Simulation summary

| Formula | Space group | System | Functional | Result |
|---|---|---|---|---|
| AuAgCl6 | #149 | [0001]–[1-100] shear strain: +1.12% | DFT-r2SCAN | mean distance to the nearest neighbour 2.407 Å; shortest distance from Cl to its first shell of neighbours 2.378 Å; longest distance from Cl to its first shell of neighbours 2.642 Å |
| K2CdGeS4 | #5 | at the lattice parameters of K2CdSnS4 | DFT-r2SCAN | mean distance to the nearest neighbour 2.529 Å; mean distance from the Ge site to its 4 nearest neighbours 2.240 Å |
| Au2HgGeTe4 | #121 | +1% strain along [100], no Poisson relaxation | DFT-r2SCAN | mean distance to the nearest neighbour 2.709 Å; shortest distance from Te to its first shell of neighbours 2.664 Å; longest distance from Te to its first shell of neighbours 2.893 Å |
| Ti3GeO8 | #115 | at the lattice parameters of Sn3GeO8 | DFT-r2SCAN | mean distance to the nearest neighbour 1.982 Å; mean distance from the Ti site to its 6 nearest neighbours 2.027 Å |
| BaPtZn | P63/mmc | +2% uniaxial strain along [11-20], other dimensions held | DFT-r2SCAN | mean distance to the nearest neighbour 2.861 Å; shortest distance from Pt to its first shell of neighbours 2.582 Å; longest distance from Pt to its first shell of neighbours 2.588 Å |
| tetragonal SrCuO2 | - | +3.6% strain along [110], no Poisson relaxation | DFT-r2SCAN | mean distance to the nearest neighbour 2.149 Å; shortest distance from O to its first shell of neighbours 1.989 Å; longest distance from O to its first shell of neighbours 1.989 Å |
| strontium peroxide | #63 | +2.25% strain along [001], no Poisson relaxation | DFT-r2SCAN | mean distance to the nearest neighbour 1.832 Å; shortest distance from O to its first shell of neighbours 1.496 Å; longest distance from O to its first shell of neighbours 1.496 Å |
| BaLaPt2Bi2 | P-3m1 | on the lattice of BaLaNi2Bi2 | DFT-r2SCAN | mean distance to the nearest neighbour 2.882 Å; mean distance from the Pt site to its 3 nearest neighbours 2.657 Å |
| LaPtO4 | #2 | at the lattice parameters of LaNiO4 | DFT-PBEsol | mean distance to the nearest neighbour 1.838 Å; mean distance from the Pt site to its 4 nearest neighbours 1.918 Å |
| MgAu2SnTe4 | I-4 | on the lattice of MgAg2SnTe4 | DFT-r2SCAN | mean distance to the nearest neighbour 2.774 Å; mean distance from the Au site to its 4 nearest neighbours 2.762 Å |
| NaCd2AlS4 | I-42m | on the lattice of AgCd2AlS4 | DFT-r2SCAN | mean distance to the nearest neighbour 2.361 Å; mean distance from the Na site to its 4 nearest neighbours 2.638 Å |
| rock-salt NaBr | Fm-3m | +2.25% shear strain between [110] and [001] | DFT-r2SCAN | mean distance to the nearest neighbour 2.974 Å; shortest distance from Na to its first shell of neighbours 2.974 Å; longest distance from Na to its first shell of neighbours 2.974 Å |